Simulation summary

| Crystal | Space group | Case | Functional | Result |
|---|---|---|---|---|
| zirconium tin oxide (ZrSn$_{2}$O$_{6}$) | Cmmm, No. 65 | temperature: 300 | hybrid DFT (HSE06) | BTE-predicted c-direction phonon thermal conductivity κ$_{ph}$ at 300 K in HSE06 36.05 W/(m·K) |
| 6R-CaSi$_{2}$ | R-3m, No. 166 | - | DFT (r2SCAN) | electrical resistivity due to phonon scattering at 300 K in the direction of highest conductivity, calculated with r²SCAN 25.97 μΩ·cm; maximum-to-minimum directional resistivity ratio from the r²SCAN functional 1.10; ρ$_{ph}$(77 K) from Ziman's formula with r2SCAN 2.79 μΩ·cm; temperature coefficient of resistivity (TCR) due to electron-phonon scattering at 300 K, calculated with r2SCAN 0.408 % per K; Drude mean free time of electrons at 300 K from the r2SCAN functional 27.0 fs; Drude plasma frequency calculated with r2SCAN 2.60 eV |
| SrWO4 | P21/c | (010) surface | DFT (r2SCAN) | γ$_{surf}$ 0.40 J/m2 |
| CdGe$_{6}$Te$_{7}$ | R3, No. 146 | - | r²SCAN+rVV10 | bulk modulus B 36 GPa |
| lanthanum indium hydride (La$_{2}$InH) | P4/nmm, No. 129 | - | DFT (LDA) | average volume per atom 24.3 Å³ per atom |
| CaLa2Th(BO3)4 | P-1 | (011) surface | DFT (r2SCAN) | γ$_{surf}$ 0.78 J/m2 |
| intermetallic Fe$_{8}$Co$_{3}$Au | P4/mmm, No. 123 | - | DFT (r2SCAN) | modulus of rigidity (G) 90 GPa; modulus of elasticity in tension 232 GPa |
| magnesium vanadium oxide (MgVO$_{2}$) | R-3m, No. 166 | temperature: 300 | Boltzmann equation in r²SCAN+U | mean relative phonon linewidth at 300 K (BTE, r2SCAN+U) 0.57 %; coherence fraction κ$_{C}$/κ$_{L}$ at 300 K (r2SCAN+U, BTE) 0.47 % |